Simulation summary

InGaZnO4 in the amorphous state, Ga atom (bonded to 4 O; 3.22 Å from the defect) at interstitial H (charge -1; as H on metal; nearest metals Ga at 1.7 Å, Zn at 1.7 Å, Zn at 2.8 Å, Ga at 3.1 Å and Zn at 3.2 Å)
functional: DFT (r2SCAN)
remark: not checked against measurements; a learned potential made the glass; usually not the lowest form at this charge; without the cell's charged background, about 0.2 eV higher per unit of positive charge; with the core hole its sign may differ
initial-state ΔBE(Ga 1s) vs. the Ga mean in the defect-free film: -0.18 eV
ΔEB(Ga 1s, initial state) with respect to the same site in the defect-free cell: -0.01 eV

α-cristobalite SiO2(101) with 2.4 OSiMe3 and 2.4 OH per nm², C atom (in CO2; bonded to 2 O, and to C of the surface) of reacted CO2 (turned into C2H3O2 (with CH3 from the slab, on Si)), coverage 0.61 per nm²
functional: r2SCAN on r2SCAN+rVV10 geometries
remark: one of several forms of this termination; other products may be lower
ground-state QTAIM charge of C: 1.56 e